## Ni4AlCo3 (P2/m)
DFT (PBEsol) results
average distance from the Al site to its 12 nearest neighbors: 2.491 Å

## Cu4PtAl3 (P2/m)
DFT (r2SCAN) results
average distance from the Al site to its 12 nearest neighbors: 2.684 Å